Computed values

We ran r2SCAN on OsTlOCl4 (space group C2/m) (remark: doubtful: it includes the strain energy of another functional's geometry) and found that its formation energy per atom is -0.93 eV per atom.
When HfTaN (space group P3m1) is calculated with RPA@r²SCAN, the formation energy per atom is -1.12 eV per atom.
When hexagonal AlKSi (space group P63/mmc) is calculated with r2SCAN, the formation energy per atom is -0.10 eV per atom.
We ran PET-OMat-S (machine-learned potential) on trigonal Lu2C (space group P-3m1) and found that its formation energy per atom is -0.38 eV per atom.